First-principles data

formula, symmetry, method, result
orthorhombic NaCaAlSi2O7, Cmm2, r²SCAN, me*[100] 0.45 m_0; electron effective mass me* along the b direction 0.46 m_0; electron effective mass along [001] 0.55 m_0
Na2LiCuBr5, Cmc21, r²SCAN+U+rVV10, E_form -1.28 eV atom⁻¹
tetragonal Sr5SnSi2, I4/mcm, r²SCAN, dNN(Si–Si) 2.50 Å; shortest Sr–Si distance 3.27 Å; shortest Sr–Sn distance 3.54 Å
Pt3In4, R-3m, r²SCAN, E_form -0.56 eV atom⁻¹
monoclinic RnF4, P2_1/c, r²SCAN+rVV10, atomic volume 16.1 Å³/atom
tetragonal LaYIn6, P4/mmm, r²SCAN, ρλ product along the least favorable axis 13.0 ×10⁻¹⁶ Ω m²
Ca4Zn3FeSi8O24, P1, r²SCAN+U, splitting between the top valence band and the next same-spin band 2.09 eV; ΔE to VB top of opposite spin 1.34 eV
tetragonal Y4Rh2Pd, I-42d, r²SCAN, DOS(EF) 0.32 per eV per atom